First-principles data

With optB86b-vdW, we obtain for a bilayer of WSiGeN4 (N-Si-N-W-N-Ge-N from the bottom) midway between AbBcBbA BaAcAaB and AbBcBbA CbBaBbC stacking (site order: bottom to top, uppercase = anion) (remark: not checked against measurements) an energy relative to AbBcBbA BaAcAaB stacking of 34.30 meV per unit cell, an interlayer spacing between the facing atomic planes of 3.025 Å and an electrostatic potential step (vacuum above minus below) of -1006.3 mV.
With r2SCAN+rVV10, we obtain for a bilayer of MoSiGeN4 (N-Si-N-Mo-N-Ge-N from the bottom) with its upper layer shifted 5/12 of the cell's long diagonal from AbBcBbA AcCbCcA stacking (sites lettered from the bottom, anions in capitals, AbBcBbA BaAcAaB is at 1/3) (remark: not checked against measurements) an energy relative to AbBcBbA BaAcAaB stacking of 15.83 meV per unit cell, an interlayer spacing between the facing atomic planes of 2.893 Å and an electrostatic potential step (vacuum above minus below) of -1100.2 mV.